crystal & symmetry & functional & remark & top zone-centre optical mode [1/cm] \\
\hline
KSrBiI6 & P312 & MACE-MPA-0 (machine-learned potential) & without LO-TO splitting & 133 \\